compound, space group, case, functional, remark, result, measured
gaseous (3-aminopropyl)triethoxysilane (APTES), -, "Si atom (bonded to 3 O and C), isolated molecule", RPBE ΔSCF on r²SCAN+rVV10 geometries, -, "Si 2p3/2 BE (vs. E_vac, one-point calibration to experiment) 106.68 eV; Si 2p3/2 XPS peak shift in binding energy, referenced to Si with 4 bonded H neighbours in SiH4 vapour -0.42 eV", -
B_Al substitutional defect at the 180° DW on (10-10) in wz-AlN, -, "IDB*-type zigzag wall, -2% biaxial c-plane strain, defect charge 0, wall area per defect 92 Å²", PBEsol on r²SCAN+rVV10 geometries, not checked against measurements, "E_bind (defect–wall, positive when attractive) 0.216 eV; absolute value of the defect energy difference between the two domains 0.000 eV", -
the second transition state in the aqueous cleavage of the Si-Si bond of Si(OH)3-SiH2OH (a cluster model of silicon) by water, -, "3 further explicit waters, in pure water, associative path; at this point: H transfer", ωB97M-V/SMD//B3LYP-D4, -, Si–Si(leaving group) Wiberg bond index 0.84; IAO atomic charge at the Si centre 1.49 e; IAO partial charge of the leaving silicon atom 0.74 e, -
amorphous Ga-Zn-O with Ga:Zn = 1:5, -, "O atom (bonded to 1 Ga and 2 Zn; 2.40 Å from the defect) at interstitial H (charge -1; as a hydroxyl; nearest metals Zn at 2.4 Å, Zn at 2.4 Å, Zn at 2.4 Å, Ga at 2.9 Å and Zn at 2.9 Å)", HSE06 on r²SCAN geometries, "such values missed their lab check; a learned potential made the glass; metals trap two of the electrons, and in HSE06 such forms are almost never as stable as charge +1", ¹⁷O C_Q 4.91 MHz, -
amorphous In-Ga-Zn-O (In:Ga:Zn = 2:1:3), -, "Ga atom (bonded to 4 O at 1.82 to 1.85 Å), defect-free quenched configuration #1", HSE06 on r²SCAN geometries, such values missed their lab check; a learned potential made the glass, ⁷¹Ga quadrupolar coupling constant C_Q 17.4 MHz, -
monoclinic zirconia, -, "antimony on the zirconium site (SbZr), charge 0, spin 1/2, about C1 symmetry, nucleus: O with 1 Sb at 2.04 Å and 2 Zr at 2.09 to 2.17 Å, 2.04 Å from the atom with the most spin", HSE06 hybrid DFT, this charge is never the stable one, ¹⁷O A-tensor eigenvalue of smallest magnitude -51.7 MHz; oxygen-17 hyperfine interaction tensor eigenvalue with the middle absolute value -52.3 MHz; ¹⁷O principal hyperfine coupling constant (largest in magnitude) -96.0 MHz; core contribution to the ¹⁷O Fermi contact term 11.3 MHz, -
Cu8Cs3Se6, "C2/m, no. 12", "r2SCAN-relaxed structure, b < c < a", r2SCAN meta-GGA, -, ρ_0λ from the directionally averaged conductivity in the constant-mean-free-path approximation 58.3 ×10⁻¹⁶ Ω m², -
amorphous Ta2O5 with 4.7 OH per nm², -, "reaction Mo(C6H6)2 → Mo(C6H6)* + C6H6, 1.27 nm² cell, gas at 10 Pa", transition-state theory on optB88-vdW//r²SCAN+rVV10, r2SCAN+rVV10 missed its lab check on sticking probabilities; a lower path may exist; a structure isn't fully relaxed; one patch of a glass that a learned potential made; the products lie above the transition state; the slab has a lower form; with estimated vibrations, base-10 logarithm of the unimolecular rate constant from the adsorbed state in s⁻¹ at 250 °C -4.4, -
otherwise H-passivated Si(111) surface, -, "reaction Cl* + H* → HCl(g) (recombinative desorption) at two neighbouring top atoms (Si-Cl and Si-H), 1.15 nm² simulation cell", r²SCAN+rVV10, the saddle may be that of another motion, ZPE contribution to the activation energy -0.05 eV, -
GaF3(01-12) at its fivefold site, -, "ligand transfer F* + SiCl2(CH3)2 → Cl* + SiFCl(CH3)2, which hands Cl to a top Ga atom (originally bonded to 5 F), 2.01 nm² cell", transition-state theory on r²SCAN+rVV10, this method missed its lab check on barriers, "base-10 logarithm of the forward rate constant in s⁻¹ at 150 °C, with the adsorbed state as the initial state 7.0; base-10 logarithm of the forward rate constant in s⁻¹ at 250 °C, with the adsorbed state as the initial state 8.0; base-10 logarithm of the forward rate constant in s⁻¹ at 350 °C, with the adsorbed state as the initial state 8.7", -
bare (0001) face of ruthenium, -, "reaction HfCp(NMe2)3 → C11H22HfN3* + H* (by C-H scission; HfCp(NMe2)3 = (cyclopentadienyl)tris(dimethylamido)hafnium) at a full inhibitor layer of hexafluoroacetylacetone (enol) (bound by Hhfac → C5HO2F6* + ½ H2; 2.5 per nm²), less one molecule per cell,, 1.57 nm² periodic slab, gas held at 10 Pa", transition-state theory on optB88-vdW//r²SCAN+rVV10, "not checked against measurements; a product has no bond to the surface, and might desorb; assumes that the H is carried off; with estimated vibrations", "lg(r_net / s⁻¹) per site, competing pathways excluded, T = 150 °C 3.6; lg(r_net / s⁻¹) per site, competing pathways excluded, T = 250 °C 4.1; lg(r_net / s⁻¹) per site, competing pathways excluded, T = 350 °C 4.0", -
fluorite-type cobalt disilicide, -, -, r²SCAN+rVV10//rev-vdW-DF2 in VASP, -, enthalpy of formation -0.4 eV/atom, formation enthalpy -24.6 kcal/mol (298 K)
bare NiAl(110) surface, -, "surface Al atom (bonded to 6 Ni and 2 Al, and to F of the adsorbate; 0.2 Å above the adsorbate-free surface's top heavy atom; one of 2 alike) beside intact adsorbed TaF5, at a coverage of 1.08/nm²", r²SCAN+rVV10, -, d_min(Al–Ni) 2.49 Å; longest Al-Ni bond distance 2.67 Å; lower end of the Al–Al bond-length range 2.88 Å; d_max(Al–Al) 2.89 Å; surface–adsorbate Al–F bond length 1.80 Å, -
"AlN(10-10), with one OH on each top Al and one H on each top N, after replacing 6.5 OH per nm² by F", -, "reaction OH(surface) + HF(g) → F(surface) + H2O(g), in-plane supercell area: 0.93 nm2", r²SCAN+rVV10, not checked against measurements; the starting surface has a lower form, average ΔE of reaction over the coverage range from zero to the present coverage -0.46 eV; ΔE_r averaged over the coverage interval starting at 4.3 nm⁻² and ending at this coverage -0.47 eV, -
thiophene adsorbed on bare α-MoO3(010), -, "molecular adsorbate, areal density 0.77 nm⁻²", HSE06-D3//r²SCAN+rVV10, "not checked against measurements; the gap nearly closes, so it's sensitive to the cell and method", "adsorption energy, negative when adsorption is favourable -0.39 eV", -
amorphous In-Ga-Zn-O (In:Ga:Zn = 1:3:6), -, "O atom (bonded to 1 In, 1 Ga and 1 Zn; 2.53 Å from the defect) at interstitial H (charge -1; as H on metal; nearest metals Ga at 1.6 Å, In at 2.4 Å, Zn at 2.9 Å, Ga at 2.9 Å and Ga at 3.0 Å)", r2SCAN meta-GGA, "such values missed their lab check; a learned potential made the glass; usually not the lowest form at this charge; the sign means little, as η is near 1", ¹⁷O C_Q 3.35 MHz; quadrupolar asymmetry parameter η_Q 0.90, -
gas-phase reaction ZnH(NEtMe) → Zn(NEtMe) + H, -, -, r²SCAN-D4//PBE0-D3(BJ), -, BDE_298 333.6 kJ mol⁻¹, -
bilayer of a-ZrO2 on top of a-Al2O3, -, O atom (bonded to 4 Al at 1.80 to 2.04 Å; 4.4 Å from the defect's centre; 4.1 Å into the amorphous Al2O3 from the interface) at an O vacancy (charge +2; 3.1 Å into the amorphous Al2O3 from the interface) in a stack, r²SCAN ΔSCF on HSE06 geometries, atoms' shifts narrowly missed their lab check; one small model of the interface; includes a wider rearrangement of the stack; atoms move off their sites; the defect has rebonded away from its first site; includes this model's interface dipole; not converged with the cell's size, core-level shift (CLS) of O 1s from its mean binding energy inside the pristine (defect-free) amorphous ZrO2 2.23 eV, -
amorphous Ga-Zn-O with Ga:Zn = 1:2, -, "O atom (bonded to 4 Zn; 3.88 Å from the defect) at interstitial H (charge +1; as a hydroxyl; nearest metals Ga at 2.4 Å, Zn at 2.5 Å, Zn at 2.5 Å, Zn at 2.6 Å and Zn at 2.8 Å)", HSE06 on r²SCAN geometries, such values missed their lab check; a learned potential made the glass; includes a lasting rearrangement of the glass, ¹⁷O C_Q -1.97 MHz, -
isolated neutral Rb–Ta atom pair, -, "lowest-lying state found, rV(r)/(Z_1Z_2) in atomic units", scalar-relativistic r²SCAN, not checked against measurements, ratio of the interatomic potential to the unscreened nuclear Coulomb repulsion at 0.8 Å 0.0116; ratio of the interatomic potential to the unscreened nuclear Coulomb repulsion at 0.9 Å 0.00812; ratio of the interatomic potential to the unscreened nuclear Coulomb repulsion at 1 Å 0.00576, -
gallium phosphide, -, "zinc on the gallium site (ZnGa), charge state -1, free-carrier scattering neglected, defect concentration 1 × 10²⁰ cm⁻³", HSE06 (partly with r²SCAN force constants) + T-matrix and Boltzmann transport, the same calculation in r2SCAN missed its lab check on dopants that give free carriers, phonon thermal conductivity at room temperature with the defect's mass mismatch but unchanged force constants 113 W/mK, -
iridium, "Fm-3m, no. 225", "random substitution of iridium by silicon, N_defects/N_sites = 2.9/100", r²SCAN on PBEsol geometries, -, "g(E_F), electronic density of states per atom at the Fermi level 0.84 states/(eV atom)", -
amorphous In-Zn-O with In:Zn = 1:5, -, "O atom (of a hydroxyl; neighbours Zn at 1.98 Å (which has 4 O), Zn at 2.00 Å (4 O), Zn at 2.13 Å (4 O); H at 0.968 Å; 0.97 Å from the defect) at interstitial H (charge +1; as a hydroxyl; nearest metals Zn at 2.5 Å, Zn at 2.5 Å, Zn at 2.6 Å, Zn at 2.7 Å and Zn at 2.8 Å)", LAK on r²SCAN geometries, such values missed their lab check; a learned potential made the glass; includes a lasting rearrangement of the glass, ¹⁷O C_Q -7.18 MHz; quadrupolar asymmetry parameter η_Q 0.11, -
amorphous In-Ga-Zn oxide (In:Ga:Zn = 1:1:4), -, "O atom (bonded to 2 In and 2 Zn; 3.09 Å from the defect) at interstitial H (charge -1; as H on metal; nearest metals In at 1.8 Å, Ga at 2.4 Å, Zn at 2.6 Å, Zn at 2.7 Å and Ga at 3.3 Å)", r2SCAN meta-GGA, such values missed their lab check; a learned potential made the glass; usually not the lowest form at this charge, ¹⁷O C_Q -2.14 MHz; quadrupolar asymmetry parameter η_Q 0.49, -